Computed values

1. the gas-phase protolysis Ni(dmap)2 + N2H4 → Ni(NH2NH)(dmap) + Hdmap, Hdmap: 1-dimethylamino-2-propanol, dmap: 1-dimethylamino-2-propoxide: ωB97X-V Ni-N distance (new bond in the first product) 1.85 Å, Ni-N Mayer bond order (new bond in the first product) 1.41, Hirshfeld charge on the Ni in the first product 0.12 e
2. intermediate of the gas-phase ligand exchange Ni(Me-amd)2 + SiH2Cl2 → Ni(Me-amd)Cl + SiH2ClN(C(CH3)(NCH3))(CH3), singlet, with both the old and the new bonds; Me-amd: N,N'-dimethylacetamidinate: ωB97X-D3(BJ) (remark: spin-contaminated) Ni-N distance (bond that the reaction breaks) 1.94 Å, Ni-N Mayer bond order (bond that the reaction breaks) 0.57, Si-Cl distance (bond that the reaction breaks) 2.32 Å, Si-Cl Mayer bond order (bond that the reaction breaks) 0.75, Ni-Cl distance (bond that the reaction forms) 2.62 Å, Ni-Cl Mayer bond order (bond that the reaction forms) 0.19
3. product complex of the gas-phase abstraction Ni(acac)2 + NH2 → Ni(CH3C(O)CHC(CH2)O)(acac) + NH3, quartet; acac: acetylacetonate: ωB97X-V Ni-N distance (additional bond between the two reactants) 2.10 Å, Ni-N Mayer bond order (additional bond between the two reactants) 0.40, total Hirshfeld charge on the first reactant's atoms -0.09 e, net spin population on the first reactant's atoms 2.96